Calculated properties

## Mg$_3$FeSi$_2$O$_8$ (Pmc2$_1$, no. 26)
r²SCAN+U results
bulk modulus: 135 GPa
experimental value: Mg1.5Fe0.5SiO4 (alloy, wadsleyite, Imma): bulk modulus 173 GPa (298 K, isothermal)